Mg6AuBi2 in P-62m, no. 189; SCAN+rVV10; density of states within about 0.2 eV of the Fermi level 0.191 states/eV per atom
Ti6GaN, (11-20)-oriented film, thickness ≈ 12 Å, indices referred to the ordered cell; GGA-PBEsol; density of states within about 0.2 eV of the Fermi level 1.220 states/eV per atom
MoPt2 in Immm, no. 71, (001) surface plane, 4.1 Å slab; r²SCAN; density of states within about 0.2 eV of the Fermi level 1.722 states/eV per atom
Mn3Co in P4/mmm, no. 123, (110) surface plane, 3.9 Å slab; GGA-PBEsol (remark: doubtful); density of states within about 0.2 eV of the Fermi level 0.929 states/eV per atom; spin polarisation near the Fermi level -4.67 %; largest spin moment on one atom 2.852 μB
Hf2CSb in P63/mmc, (11-20) surface, 8.4 Å film; HSE; density of states within about 0.2 eV of the Fermi level 0.269 states/eV per atom
La2ZnSi in P21/m, no. 11, (010) surface plane, 6.2 Å slab; GGA-PBEsol; density of states within about 0.2 eV of the Fermi level 1.204 states/eV per atom
V2RhGa in I4/mmm, no. 139, (100) surface plane, 4.1 Å slab; GGA-PBEsol (remark: doubtful: the average over energy may be far from the value at the Fermi level itself, and can even change the other way); density of states within about 0.2 eV of the Fermi level 0.916 states/eV per atom
ZrIn3, (100)-oriented film, thickness ~11 Å, Pb replacing the outermost In atoms; GGA-PBEsol; density of states within about 0.2 eV of the Fermi level 0.517 states/eV per atom
Cu3Sn in P63/mmc, (11-20) surface, 8.2 Å film; r²SCAN; density of states within about 0.2 eV of the Fermi level 0.398 states/eV per atom
TiAg2 in P6/mmm, (10-11) surface, 4.5 Å film; r²SCAN; density of states within about 0.2 eV of the Fermi level 0.969 states/eV per atom
BaSr4Ca8 in C2/m, no. 12, (110) surface plane, 10.3 Å slab; HSE; density of states within about 0.2 eV of the Fermi level 1.069 states/eV per atom
Ga2Al in P4/mmm, no. 123, (001) surface plane, 12.2 Å slab; LDA (VWN) (remark: doubtful); density of states within about 0.2 eV of the Fermi level 0.346 states/eV per atom